Calculated properties

Compound & System & Functional & Remark & Result \\
\hline
amorphous InGaO_x (In/Ga = 1/1) & In atom (neighbours O at 2.02, 2.07 and 2.16 Å; nearest metal In at 3.12 Å; 2.83 Å from the defect) with the most spin in its sphere at interstitial H (charge 0; as a hydroxyl; nearest metals Ga at 2.4 Å, Ga at 2.6 Å, In at 2.7 Å, In at 2.8 Å and Ga at 2.8 Å) & LAK on r²SCAN geometries & not checked against measurements; a learned potential made the glass; the isotropic part lacks core polarization; this form is never the stable one in HSE06 & isotropic ¹¹⁵In HFCC 4836 MHz; smallest-magnitude eigenvalue of the In-115 hyperfine matrix 4714 MHz; ¹¹⁵In HFCC (intermediate-magnitude principal component) 4719 MHz; largest-magnitude principal value of the ¹¹⁵In hyperfine tensor 5074 MHz \\
AlN with 25% cation-site La doping in the layered-hexagonal (h-BN-type) phase, layers held planar & fully relaxed, single Al$_{36}$La$_{12}$N$_{48}$ SQS & HSE06 on r²SCAN+rVV10 geometries & not checked against measurements & total energy relative to the wurtzite structure 315.9 meV per formula unit \\